An O atom (neighbours Ga at 1.84 Å (which has 4 O), Ga at 1.87 Å (4 O), Ga at 2.13 Å (6 O)) in non-crystalline In–Ga–Zn oxide with [In]:[Ga]:[Zn] = 1:4:1 (defect-free, quenched sample 8, 1 eV broadening, energy scale calibrated to ZnO's measured peak) was studied in r2SCAN with a full core hole (remark: not checked against measurements; a learned potential made the glass), where its O K-edge σ_abs at peak 1 of 4 equals 1.19 Mb, its O K-edge absorption cross section at the 2nd of 4 peaks equals 0.83 Mb, its O K-edge absorption cross section at the 3rd of 4 peaks equals 0.69 Mb and its oxygen K-edge X-ray absorption cross section at peak 4 of 4 equals 0.38 Mb.
Sn diffusion in bulk Rh was studied in PBEsol (remark: the same calculation in r2SCAN missed its lab check), where its migration energy of the Sn–vacancy pair on Rh sites equals 2.06 eV.
18.6 F/nm² adsorbed on the initially bare 4H-SiC (11-20) surface (1.07 nm² cell) was studied in r2SCAN+rVV10 (remark: a rebuilt layer, which a real surface needn't reach; from a provisional projection), where its average F–Si ICOHP of added F bonded to 1 Si equals -9.03 eV and its mean BO(F–Si) by ICOBI, added F bonded to 1 Si equals 0.68.
An ordered monolayer of the thiol C4H10S (R-SH → RS* + H*, R = butyl, H* on a surface anion) on unpassivated (0001) face of hexagonal La2O3 was studied in optB88-vdW on rev-vdW-DF2 geometries (remark: this kind of calculation missed its lab check; at one density or more, includes a rearrangement of the surface), where its molecular areal density of lowest energy per molecule (candidates 2.99, 3.74 and 4.99) equals 3.74 molecules/nm².
Within B3LYP-D4/C-PCM, the aqueous cleavage of the Si-O bond of SiF3-OAl(OH)2(H2O) (a cluster model of a silicate of Al) by water (helped by H3PO4) (3 further explicit waters, etchant at 1 mol/L, associative path) (remark: this method missed its lab check; the metal has fewer neighbors than in many solids, so may react far more easily than its film; the metal may hold too few waters; forms with a further bridge, which can be much lower, were left out) is found to have an increase in Gibbs energy at 25 °C across the pair of points setting the barrier in ωB97M-V of 53.6 kJ/mol.
An ordered monolayer of the phosphonic acid C6H2F5O3P (R-PO(OH)2 → RPO3H* + ½ H2, R = pentafluorophenyl) on clean Au(111) (3.43 molecules per nm², 2 per cell) was studied in rev-vdW-DF2 (remark: this kind of calculation missed its lab check; such changes were mostly too negative; without the herringbone reconstruction), where its ΔWF upon coating equals 0.66 eV.
A defect pair of the O vacancy and Ca on the Hf site (V_O–Ca_Hf) in monoclinic hafnium(IV) oxide (charge -1, spin 1/2, on the O site with 3 Hf at a mean 2.08 Å, about C1 symmetry, nucleus: O with 3 Hf at 2.06 to 2.11 Å, 2.11 Å from the atom with the most spin) was studied in HSE06 (remark: the sign means little, as η is near 1), where its ¹⁷O quadrupolar coupling constant CQ equals -1.27 MHz and its asymmetry parameter of the electric-field-gradient (EFG) tensor equals 1.
Within HISS, a defect pair of the Ga vacancy and Sn on the Ga site (V_Ga–Sn_Ga) in gallium monoarsenide (net spin 2 μB at charge 0 and 1 μB at charge -1) (remark: such values missed their lab check) is found to have a PL FWHM (0 K, hole capture, initial charge -1) of 0.09 eV.
the gas-phase protolysis NbI5 + CH3CH(CH3)OH → Nb(CH3CH(CH3)O)I4 + HI was studied in ωB97X-D3(BJ), where its ΔS‡(298 K, 1 bar) relative to separated reactants on the singlet surface equals -184.0 J/(mol K) and its zero-point energy of the singlet transition state relative to the separated reactants equals -13.3 kJ/mol.
An O atom (bonded to 2 Ga and 1 Zn; 3.85 Å from the defect) at interstitial H (charge -1; as H on metal; nearest metals Zn at 1.6 Å, Zn at 1.7 Å, Zn at 2.0 Å, Zn at 2.7 Å and Zn at 3.4 Å) in non-crystalline Ga-Zn oxide of metal composition Ga:Zn = 1:2 was studied in r2SCAN (remark: such values missed their lab check; a learned potential made the glass; usually not the lowest form at this charge), where its ¹⁷O C_Q equals 5.77 MHz and its EFG tensor asymmetry equals 0.47.
Within r2SCAN on HSE06 geometries, a defect pair of Al on the B site and Al on the B site (Al_B–Al_B) in hexagonal boron nitride (at the measured lattice, charge +1, spin 1/2, about C2 symmetry, nucleus: N with 2 B at 1.42 to 1.43 Å and 1 Al at 1.77 Å, 2.63 Å from the atom with the most spin, mean of 2 alike) is found to have an e²Qq/h (¹⁴N) of -1.42 MHz and a spin density integrated over the atom's Voronoi cell of 0.097 electrons.
Within HSE06, interstitial H near the interface of amorphous La2O3 on amorphous SiO2 (5.5 Å into the amorphous La2O3 from interface 1, bonded to 1 La + 1 O at charge +2, bonded to 4 La at charge -1) (remark: one site in one model; the glass itself may hold the carrier; includes a wider rearrangement of the stack; not converged with the cell's size; its depth differs with its charge; this method missed its lab check) is found to have a thermodynamic charge-state transition energy (+2/+1) measured from the valence band top of amorphous La2O3 of 0.25 eV, an energy from the +2/+1 transition level up to the amorphous La2O3 CBM of 4.47 eV, a thermodynamic charge-state transition energy (+2/+1) measured from the valence band top of amorphous SiO2 of 2.40 eV and an energy from the +2/+1 transition level up to the amorphous SiO2 CBM of 5.07 eV.
An O atom (neighbours Ga at 1.82 Å (which has 4 O), Zn at 1.98 Å (4 O), In at 2.06 Å (4 O)) in non-crystalline In–Ga–Zn oxide with [In]:[Ga]:[Zn] = 1:3:6 (defect-free, quenched sample 7) was studied in LAK ΔSCF on r2SCAN geometries (remark: not checked against measurements; a learned potential made the glass), where its EB(O 1s) − ⟨EB(O 1s, defect-free film)⟩ equals 0.25 eV.
Within transition-state theory on HSE06-D3(BJ)//r2SCAN+rVV10, the etch step COF2(g) → COF (on 1 N) + F (on 1 Si) (COF2 breaking its C-F bond) on bare (10-10) surface of β-Si3N4 (1.32 nm² cell) (remark: not checked against measurements; a higher saddle may lie on the way; a lower path may exist) is found to have a log₁₀ of the barrier-crossing rate (s⁻¹ per free site) from the gas phase at 250 °C and 1 Torr of 1.1, a log₁₀ of the barrier-crossing rate (s⁻¹ per free site) from the gas phase at 600 °C and 1 Torr of 1.3, a log base 10 of the per-second reaction rate constant of the adsorbed species at 25 °C of -1.7, a log base 10 of the per-second reaction rate constant of the adsorbed species at 250 °C of 4.4 and a log base 10 of the per-second reaction rate constant of the adsorbed species at 600 °C of 7.8.
An O vacancy holding one H (charge 0; as H on metal; the missing O was bonded to 2 In and 2 Zn; nearest metals Zn at 1.8 Å, Zn at 2.1 Å, In at 2.5 Å, In at 2.8 Å and In at 3.1 Å) in non-crystalline In-Zn oxide of metal composition In:Zn = 2:1 was studied in HSE06 (remark: not checked against measurements; a learned potential made the glass; it may ionize in a larger cell), where its ΔE vs. the mean of the q+1 and q−1 charge states (state q never stable if ΔE > 0) equals 1.82 eV.
An In atom (bonded to 5 O; 3.38 Å from the defect) at an O vacancy holding one H (charge +1; as H on metal; the missing O was bonded to 3 In and 1 Ga; nearest metals In at 2.1 Å, Ga at 2.2 Å, In at 2.2 Å, In at 2.5 Å and In at 3.4 Å) in non-crystalline In-Ga oxide of metal composition In:Ga = 3:1 was studied in r2SCAN (remark: not checked against measurements; a learned potential made the glass; without the cell's charged background, about 0.2 eV higher per unit of positive charge; with the core hole its sign may differ), where its initial-state chemical shift of the In 1s binding energy from its mean in the defect-free film equals 0.04 eV and its initial-state ΔBE(In 1s) vs. the same atom without the defect equals 0.06 eV.
The reaction AlMe3 → AlMe2* + Me* (dissociative adsorption) on clean Al(111) (1.10 nm² cell) was studied in RPBE//r2SCAN+rVV10 (remark: not checked against measurements), where its adsorption energy prior to reaction, negative for binding equals 0.17 eV and its product energy referenced to the separated reactants equals 0.28 eV.
Within G0W0@ωB97X-D3(BJ)//ωB97X-D3(BJ), gaseous AlCl2Br (name: bromodichloroaluminium) is found to have a binding energy of occupied level 1, counted from the highest, with levels of like energy grouped of 11.4 eV.
A freestanding 1.14-nm-thick (001)-oriented thin film of tantalum monophosphide in I41md (8 atomic layers, unlike faces with the top one Ta-terminated, with 9 F atoms/nm² adsorbed in an ordered layer on the top face, 300 K, current along the less conductive in-plane <100> axis) was studied in r2SCAN (remark: not checked against measurements), where its ballistic electrical conductance per unit transverse length equals 3.21 G₀/nm, its area-specific ballistic conductance G_bal/A equals 0.218 ×10¹⁵ S/m², its ballistic conductance per unit area normalised by its bulk value equals 4.27 and its (σ/τ)/(σ/τ)_bulk at equal constant τ equals 2.66.
Within HSE06, an O vacancy with one H 2.7 Å away (charge 0; as H on metal; the missing O was bonded to 1 In, 1 Ga and 2 Zn; the metals nearest to the vacant site are Ga at 1.7 Å, In at 2.0 Å, Zn at 2.8 Å, Zn at 3.0 Å and Zn at 3.0 Å) in amorphous In-Ga-Zn oxide (In:Ga:Zn = 3:1:2) (remark: not checked against measurements; a learned potential made the glass; it may ionize in a larger cell) is found to have a ΔE vs. the mean of the q+1 and q−1 charge states (state q never stable if ΔE > 0) of 1.05 eV.
Within PBEsol on HSE06 geometries, a defect pair of Sc on the Mg site and B on the Mg site (Sc_Mg–B_Mg) in magnesium monoxide (charge -1, spin 1/2, about Cs symmetry, nucleus: Sc with 6 O at 2.05 to 2.41 Å and 1 B at 2.38 Å, part of the defect, 2.38 Å from the atom with the most spin) (remark: transition-metal guests' couplings missed their lab check) is found to have an isotropic ⁴⁵Sc hyperfine coupling constant A_iso of -17.3 MHz and an axial ⁴⁵Sc HFC parameter b (A∥ = A_iso + 2b) of 10.1 MHz.
Within r2SCAN+rVV10, a single Nb atom adsorbed on W(211) (remark: this method missed its lab check on metal adatoms; the program warned about an electronic state; the slab's magnetism may be an artefact) is found to have an energy of adsorption from the free atom (negative for stable adsorption) of -6.913 eV.
Within r2SCAN-D4/SMD//B3LYP-D4, Si cluster model SiH(SiH3)(OH)-H undergoing Si-H oxidation by aqueous HO2⁻ (3 further explicit waters, etchant at 1 mol/L, multistep oxidation) (remark: this method missed its lab check; the change with temperature is unreliable) is found to have a log10 of the pseudo-first-order Eyring rate constant per bond in s⁻¹ at 80 °C and 1 mol/L etchant of 8.1.
A free-standing 1.13 nm thick (100) film of HfN in Fm-3m (5 atomic layers) was studied in r2SCAN, where its N(EF) equals 0.297 states/(eV atom).
Within r2SCAN, Sc on the Si site (Sc_Si) in sinoite (disilicon dinitride oxide) (charge -1) (remark: such values missed their lab check) is found to have an initial-state N 1s core-level shift ΔEB with respect to the perfect crystal for the atom at 3.7 Å from the defect centre of -0.65 eV.
A Ga atom (bonded to 5 O; 3.97 Å from the defect) at an O vacancy holding two H (charge +2; as one H on metal and a hydroxyl; the missing O was bonded to 3 Ga; nearest metals Ga at 1.8 Å, Ga at 1.8 Å, Ga at 2.3 Å, Ga at 2.9 Å and Ga at 3.3 Å) in amorphous form of Ga2O3 was studied in r2SCAN (remark: such values missed their lab check; a learned potential made the glass), where its NQCC C_Q for Ga-71 equals 19.4 MHz and its EFG tensor asymmetry equals 0.20.
Within r2SCAN on HSE06 geometries, Al on In's site next to Ga on In's site in bixbyite In2O3 in Ia-3 (charge +1, spin 1/2, on the In site with 6 O at a mean 2.18 Å and the In site with 6 O at a mean 2.19 Å, about C1 symmetry, nucleus: Ga with 5 O at 1.91 to 2.06 Å, part of the defect, 2.71 Å from the atom with the most spin) is found to have a spin density integrated over the atom's Voronoi cell of -0.007 electrons.
A Zn atom (bonded to 3 O; to 4 O without the defect; 1.71 Å from the defect) at an O vacancy with one H 2.7 Å away (charge -1; as H on metal; the missing O was bonded to 4 Zn; the metals nearest to the vacant site are Zn at 1.6 Å, Zn at 1.7 Å, Zn at 1.7 Å, Zn at 2.8 Å and Zn at 3.1 Å) in non-crystalline In-Zn oxide of metal composition In:Zn = 1:5 was studied in HSE06 on r2SCAN geometries (remark: such values missed their lab check; a learned potential made the glass; metals trap two of the electrons, and in HSE06 such forms are almost never as stable as charge +1), where its ⁶⁷Zn NQCC (C_Q) equals 16.7 MHz.
Within PBEsol ΔSCF on r2SCAN+rVV10 geometries, a surface Ta atom (bonded to 5 N, and to N of the adsorbate; 0.6 Å below the adsorbate-free surface's top heavy atom; one of 2 alike) beside intact adsorbed SiH2(NHtBu)2 on TaN(100) (cubic, clean, distorted) (coverage 0.65 per nm²) (remark: its lab check passed, but had no case like this; the thin slab distorts; the surface is metastable, as it has a lower form; the slab is probably too thin, so it may be 0.4 eV off) is found to have a binding energy offset of the tantalum 4f7/2 photoemission peak from the substrate's own peak of -0.27 eV.
Within rev-vdW-DF2, dissociation of adsorbed Pt(cyclo[CH2CH2CHCHCH2CHCHCH])(CH3)2 into Pt(CH3)2* and cyclo[CH2CH2CHCHCH2CHCHCH]* on Pt(111) (remark: this method puts whole depositions too far uphill; an adsorbate's ring lies on the surface, and has nearly left its metal) is found to have a ΔE_rxn (species adsorbed separately) of -0.36 eV.
Within r2SCAN on r2SCAN+rVV10 geometries, an O atom (in C4H13N2O3Si; bonded to O and C) of the adsorbed product of the step O-SiH(NMe2)2* + O3 → O-SiH(NMe2)(NMeCH2-OOOH)* (earlier: SiH(NMe2)3 binds at O-H and loses NMe2 as HNMe2) on α-cristobalite SiO2(101) with 4.9 single silanols per nm² (coverage 0.61 per nm²) (remark: the product may have lower forms) is found to have a ground-state Bader charge of O of -0.55 e.
The etch step (*Ge)GeH2(OH) → *GeH + GeH(OH)(g) (GeH(OH) leaving) on Ge(111) with a single hydrogen atom chemisorbed on each first-layer germanium atom (1.25 nm² cell) was studied in transition-state theory on HSE06-D3(BJ)//r2SCAN+rVV10 with a CCSD(T) cluster correction (remark: r2SCAN+rVV10 missed its lab check on barriers), where its base-10 logarithm of the rate constant k (s⁻¹) for crossing the activation barrier at 25 °C equals -15.8, its base-10 logarithm of the rate constant k (s⁻¹) for crossing the activation barrier at 250 °C equals -2.9 and its base-10 logarithm of the rate constant k (s⁻¹) for crossing the activation barrier at 600 °C equals 4.0.